a 3-layer stack of BN in Ab Ca Ab stacking, sites lettered from the bottom, anions in capitals, doped by two symmetric gates, carriers at 300 K, atoms held fixed, steps are vacuum above minus below, each extrapolated to the plane midway between the outermost atoms; rev-vdW-DF2 (remark: the same calculation in r2SCAN+rVV10 missed its lab check); electrostatic potential jump at a sheet hole density of 3×10¹³ cm⁻²: 0.0 mV; electrostatic potential jump at a sheet hole density of 1×10¹³ cm⁻²: 0.0 mV; electrostatic potential jump at a sheet hole density of 0.3×10¹³ cm⁻²: 0.0 mV; electrostatic potential jump in the absence of free carriers: 0.0 mV